Computed values

## AlCa2Si, slab model of the (010) surface, ~11 Å thick, indexed on the ordered crystal's axes, outermost Ca replaced by Sr
HSE06 results
electronic DOS in a window of about ±0.2 eV centered on the Fermi energy: 0.327 states/eV per atom

## Zr2Sc2O7 [C2/m, no. 12]
HLE17 results
remark: doubtful
CBM effective mass: 2.51 m0

## Sc3CaLi4 [Cmmm, no. 65]
PBEsol results
theoretical bandgap: 0.0 eV

## PdBaCl4 [Pbcn, no. 60], Cu_Pd center, substitution level 1/4
PBEsol results
total spin magnetic moment of the cell: 1 μB
maximum local spin moment: 0.480 μB